formula, space group, system, method, remark, result
ZrSi2O6, C222, (100) plane strained biaxially by -4.5%, DFT-PBEsol, doubtful, hole mass (harmonic mean over directions) 2.117 m_e
Ga7P6As, Cm, -, r2SCAN+D3(BJ)-ATM, -, hole mass (harmonic mean over directions) 0.219 m_e
Sn2ZrBa3O9, P4/mmm, -, DFT-PBEsol, -, hole mass (harmonic mean over directions) 1.481 m_e
LiCaHSnO4, P21, -, rSCAN, doubtful, hole mass (harmonic mean over directions) 2.232 m_e
Mg3ZnO4, Imm2, +1% uniaxial strain along [100], DFT-PBEsol, -, "hole mass (harmonic mean over directions) 1.855 m_e; energy relative to the unstrained cell 0.309 meV/atom; uniaxial stress, positive in tension 0.802 GPa"
ordered MoS1.5Se0.5, P3m1, -, DFT-PBE, -, hole mass (harmonic mean over directions) 0.849 m_e
LaScO3, P3m1, -, DFT-PBEsol, -, hole mass (harmonic mean over directions) 1.991 m_e
pseudocubic cadmium indium selenide, -, (001) plane strained biaxially by +1%, DFT-r2SCAN, doubtful, hole mass (harmonic mean over directions) 0.429 m_e
Li6O2ClBr, P4/mmm, (001) plane strained biaxially by +1%, DFT (LDA), doubtful, hole mass (harmonic mean over directions) 1.050 m_e
m-hafnium dioxide, -, (010) plane strained biaxially by -0.5%, DFT-PBE, doubtful, hole mass (harmonic mean over directions) 2.659 m_e
PbSi5N8, Pm, -, GFN1-xTB (tight binding), doubtful, hole mass (harmonic mean over directions) 2.049 m_e
ordered Si0.25Ge0.75O2, C2, -, DFT-r2SCAN, -, hole mass (harmonic mean over directions) 2.696 m_e
ZrCa4O6, R-3c, -, DFT-PBE, -, hole mass (harmonic mean over directions) 1.744 m_e
SnTi2Ba3O9, Cmmm, shear strain of +1.12% between the [010] and [100] directions, PBE+U, doubtful, hole mass (harmonic mean over directions) 1.167 m_e
GaIn3Cu4O8, C2/m, -, DFT-PBEsol, doubtful, hole mass (harmonic mean over directions) 3.226 m_e
Ag2Li3F5, Immm, (001) plane strained biaxially by -0.8%, DFT-PBEsol, -, "hole mass (harmonic mean over directions) 2.057 m_e; energy relative to the unstrained cell 0.449 meV/atom; mean in-plane stress, positive in tension -0.856 GPa"